With LC-ωPBE-D3(BJ)/SMD//B3LYP-D4 with no outer waters, we obtain for the aqueous equilibrium [ScCl(H2O)5]²⁺ + Cl⁻ ⇌ [ScCl2(H2O)5]⁺ (remark: the same calculation in ωB97M-V/SMD missed its lab check; the method's mean absolute error on like measurements is 10.4 log units) a log10 of the binding constant at 25 °C of 4.4.

With RPBE//r2SCAN+rVV10, we obtain for the reaction Al* + F* + CH3OH(g) → Al(OCH3)* + HF(g) at a top Al atom (originally bonded to 3 N and 3 F) on AlN(0001) with 3 F per 4 outermost Al atoms (1.33 nm² supercell) (remark: not checked against measurements; the polar slab has an unscreened field) a reaction energy of the ligand's uptake of -0.03 eV.

Calculations on Ta3B4 (space group Immm) (single-crystalline, specularity parameter p = 0, average over crystal orientations) with r2SCAN + a Boltzmann size-effect model (remark: not checked against measurements; its bulk resistivity comes from a calculation that missed its lab check) yield a square-wire resistivity at 295 K (5 nm wide) of 30.7 μΩ cm, a square-wire resistivity at 295 K (10 nm wide) of 20.1 μΩ cm, a square-wire resistivity at 295 K (20 nm wide) of 14.7 μΩ cm and a square-wire resistivity at 295 K (50 nm wide) of 11.5 μΩ cm.

With r2SCAN+rVV10, we obtain for the reaction Al-O + HBr → Al-Br + H-O of one molecule with one Al-O bond in non-crystalline Al2SiO5 (transition-state structure, one representative bond of initial length 1.81 Å between the attacked Al (bound to 4 O) and the departing O (bound to 3 Al, at 110° and 115° to the bond)) (remark: a learned potential made the glass; other bonds change too; the attacked bond doesn't fully break) a Bader charge of the attacked Al of 2.49 e, a Bader charge of the leaving O of -1.55 e, a Bader charge of the molecule's Br of -0.48 e and a Bader charge of the transferred H of 0.36 e.

With dielectric-dependent range-separated hybrid r2SCAN, we obtain for Ti_W in free-standing monolayer 2H-WSe2 under 2% biaxial compressive strain (remark: such values missed their lab check) a transition level above valence band (-1/-2) of 1.90 eV, a transition level below conduction band (-1/-2) of 0.76 eV and a transition level relative to the vacuum level (-1/-2) of -3.80 eV.

With rev-vdW-DF2, we obtain for the reaction AlH2I* → AlH2* + I* on Al-terminated D023-ZrAl3(110) a Al-I distance in the transition state (breaking bond) of 3.11 Å, a magnitude of the transition state's imaginary frequency (rigid slab) of 31 cm-1, a net Bader charge on the adsorbate in the transition state of -1.14 e and a zero-point correction to the forward barrier of -0.03 eV.

With PBEsol on r2SCAN+rVV10 geometries, we obtain for a freestanding (001)-oriented ZrO2 thin film 6 cation layers thick, cut from the ferroelectric orthorhombic Pca2_1 phase (biaxially strained by -1.5%, bare surfaces, polar axis [001], surface polarity assigned as cut) (remark: not checked against measurements; the film left that phase as it relaxed, and what it became depends on the search) an excess energy per surface area (mean of both faces, relative to the equally strained crystal) of 1.333 J/m².

With rev-vdW-DF2, we obtain for vanadium on Mo's site beside O on Se's site in free-standing monolayer 2H-MoSe2 a most stable charge with Fermi level in mid gap of -1 e.

With HSE06, we obtain for Ti on W's site in 2H-WS2 (space group P63/mmc) (net spin 1 μB at charge -1 and 0 μB at charge -2) (remark: an unsure charge correction) a mass-weighted displacement ΔQ between the charge states (-1/-2) of 0.59 amu^½ Å and a largest displacement of an atom between the charge states (-1/-2) of 0.02 Å.

Calculations on a surface Ge atom (bonded to 3 Si, and to N of the adsorbate; 2.1 Å below the adsorbate-free surface's top heavy atom) beside intact adsorbed pyridine on dimerized (100) surface of Si0.5Ge0.5 with (2×1) periodicity and one chlorine atom adsorbed on each dimer atom (θ = 0.82 nm⁻²) with r2SCAN ΔSCF on r2SCAN+rVV10 geometries (remark: one random arrangement of the alloy; a 3p hole stands in for the 3d one; a bond of the surface opens) yield a core-level Ge 3d5/2 binding energy (from the vacuum level of the adsorbate-free surface, calibrated to one measured line) of 35.74 eV, a core-level Ge 3d5/2 binding-energy shift (relative to the substrate's own line) of 0.75 eV, an initial-state part of the Ge 3d5/2 shift (relative to the substrate's own line) of 0.58 eV and a final-state (screening) part of the Ge 3d5/2 shift (relative to the substrate's own line) of 0.17 eV.

Calculations on initially bare CoSi2(111), ending in a Si-Co-Si trilayer, after adsorbing 0.9 Cl per nm² (1.10 nm² cell) with r2SCAN+rVV10 (remark: from a provisional projection) yield a mean Cl-Co ICOHP (added Cl bonded to 1 Co and 1 Si) of -1.22 eV, a mean Cl-Co bond order ICOBI (added Cl bonded to 1 Co and 1 Si) of 0.20, a mean Cl-Si ICOHP (added Cl bonded to 1 Co and 1 Si) of -5.52 eV and a mean Cl-Si bond order ICOBI (added Cl bonded to 1 Co and 1 Si) of 0.67.

Calculations on the aqueous conversion of [Ce(C3H2O4)3(H2O)2]³⁻ (distorted square antiprismatic, doublet, ligand bound by 6 carboxyl O) to [Ce(C3H2O4)3(H2O)]³⁻ (capped trigonal prismatic, doublet, ligand bound by 6 carboxyl O) (balanced by liquid water; ligand, in any protonation state: malonate) with LC-ωPBE-D3(BJ)/SMD//B3LYP-D4 with no outer waters (remark: not checked against measurements) yield a standard Gibbs energy change at 25 °C of -4.3 kJ/mol.

Calculations on an N vacancy near the interface of Si3N4 deposited on the polar faces of GaN (Si3N4/GaN interface #2 (N-polar, (000-1)), 2.2 Å on the amorphous Si3N4 side, bonded to 3 Si, EF at the valence-band top of GaN, N2 molecules as reference) with HISS (remark: one site in one model; not checked against measurements) yield a formation energy (charge 0) of 2.27 eV and a formation energy (charge -1) of 6.75 eV.

With r2SCAN+rVV10, we obtain for monoclinic HfO2 (P21/c) alloyed with Sc and W at 12.5% and 6.25% of the metal sites, respectively (no applied stress, one SQS realization with cell contents Hf26Sc4W2O64) (remark: not checked against measurements) an energy relative to the polar Pca21 phase of -53.0 meV per formula unit.

With ωB97X-D3(BJ), we obtain for the gas-phase insertion MoCp2Cl2 + SiF2 → Mo(SiClF2)Cp2Cl a Mo-Cl distance (broken bond, in the product) of 3.76 Å, a Mo-Cl Mayer bond order (broken bond, in the product) of 0.04, a Mo-Si distance (new bond in the product) of 2.46 Å, a Mo-Si Mayer bond order (new bond in the product) of 0.86, a Si-Cl distance (new bond in the product) of 2.09 Å and a Si-Cl Mayer bond order (new bond in the product) of 1.08.

Calculations on a surface Ga atom (bonded to 3 O, and to C of the adsorbate; 0.3 Å above the adsorbate-free surface's top heavy atom) beside reacted AlMe2(OiPr) (split into C4H10AlO (on Ga and O) and CH3 (on Ga)) on bare (010)-oriented β-Ga2O3 surface (θ = 0.73 nm⁻²) with r2SCAN ΔSCF on r2SCAN+rVV10 geometries (remark: its lab check passed, but had no case like this; the surface is metastable, as it has a lower form; other products may be lower) yield a core-level Ga 2p3/2 binding-energy shift (relative to the substrate's own line) of -0.01 eV, an initial-state part of the Ga 2p3/2 shift (relative to the substrate's own line) of 0.06 eV and a final-state (screening) part of the Ga 2p3/2 shift (relative to the substrate's own line) of -0.07 eV.

Calculations on antipolar Pbca-ZrO2 with 6.25% of the host cations replaced by neodymium and 1.56% of the oxygen sites left vacant to compensate (coherent with the (001) plane of the polar phase at +2% biaxial strain, in its own most stable orientation, one SQS supercell (Zr30Nd2O63)) with PBEsol (remark: not checked against measurements) yield an energy relative to the polar Pca21 film of -13.2 meV per formula unit.

With HISS, we obtain for a defect pair of a vacancy on the oxygen sublattice and a scandium substitutional on hafnium in monoclinic hafnium oxide (on O bonded to 4 Hf at 2.20 Å on average, magnetization 1 μB per cell at charge 0 and 0 μB per cell at charge -1, not the lowest-energy form at charge 0) (remark: the host also self-traps holes; such values missed their lab check) a vertical emission energy if radiative (hole capture at charge -1) of 3.60 eV and a vertical photoionization energy (hole release from charge 0) of 5.70 eV.

With ωB97M-V/SMD//B3LYP-D4, we obtain for the reaction of aqueous OH⁻ with SiH(NH2)2-H (H-rich nitride or polysilazane cluster) that breaks the Si-H bond (1 M etchant, 3 more waters treated explicitly, associative channel) (remark: this method missed its lab check; the change with temperature is unreliable) a Gibbs energy barrier at 80 °C (largest rise from the reactants or any minimum reached first) of 69.9 kJ/mol and a log10 of the Eyring rate per bond in s⁻¹ (80 °C, 1 mol/L of etchant) of 2.5.

Calculations on the gas-phase reaction between Al(CH3)2Cl and SiHCl yielding the insertion product Al(SiHCl2)(CH3)2 with ωB97X-D3(BJ) yield a Al-Cl distance (reacting bond in the first reactant) of 2.11 Å, a Al-Cl Mayer bond order (reacting bond in the first reactant) of 1.14 and a Hirshfeld charge on the Al in the first reactant of 0.58 e.

Calculations on polar orthorhombic (Pca21) ZrO2 with Ho on 6.25% of the cation sites and compensating vacancies on 1.56% of the O sites (stress-free, one quasi-random Zr30Ho2O63 cell, single domain, axis 1 the long one and 3 along the polarization as counted from fluorite) with r2SCAN (remark: not checked against measurements) yield a piezoelectric constant d33 of -1.7 pm/V, a piezoelectric constant d31 of -2.7 pm/V, a piezoelectric constant d32 of -3.2 pm/V, a piezoelectric constant d15 of -3.2 pm/V, a piezoelectric constant d24 of 8.9 pm/V and a piezoelectric constant d33,f of a clamped film (along c) of -3.53 pm/V.

With r2SCAN with half a core hole, we obtain for an O atom (of a hydroxyl; neighbours In at 2.19 Å (which has 6 O), In at 2.20 Å (6 O), In at 2.32 Å (5 O); H at 1.005 Å; 1.01 Å from the defect) at interstitial H (charge +1; as a hydroxyl; nearest metals Ga at 2.6 Å, Zn at 2.6 Å, In at 2.7 Å, In at 2.7 Å and In at 2.7 Å) in amorphous In-Ga-Zn oxide (In:Ga:Zn = 2:3:1) (1 eV broadening, energy scale calibrated to ZnO's measured peak) (remark: such values missed their lab check; a learned potential made the glass; the structure isn't a minimum in HSE06; includes a lasting rearrangement of the glass) an onset of the O K-edge absorption (where the cross-section reaches 0.25 Mb) of 533.08 eV, a centroid of the O K-edge absorption (over 528 to 548 eV) of 540.08 eV, a peak energy of the O K-edge absorption (1st of 2 peaks) of 534.5 eV and a peak energy of the O K-edge absorption (2nd of 2 peaks) of 541.6 eV.

Calculations on Mg-doped GaSb (F-43m, 5.5×10²⁰ cm⁻³, 3.12% of Ga sites substituted) (ordered neutral dopants, r2SCAN+rVV10 lattice parameters of the pristine host, spin-orbit coupling neglected) with TASK on r2SCAN geometries (remark: not checked against measurements) yield a dopant scattering potential for holes (rms matrix element times cell volume, between states 0.52 Å⁻¹ apart and 0.30 eV from the band edge) of 51 eV Å³.

Calculations on N substituting for O near the a-Al2O3/a-In3GaZn2O8 interface (site in the amorphous In3GaZn2O8 film, 6.9 Å off interface 1, bonds to 1 gallium, 1 indium and 2 zinc) with HSE06 (remark: one site in one model; a metastable level; the glass itself may hold the carrier; includes a wider rearrangement of the stack; not converged with the cell's size; this method missed its lab check; includes rebonding) yield a vertical level above valence band of amorphous In3GaZn2O8 (charge +1 to +2) of 0.12 eV, a relaxation energy after the vertical transition (charge +1 to +2) of 1.82 eV and a mass-weighted displacement ΔQ between the charge states (+2/+1) of 17.7 amu^½ Å.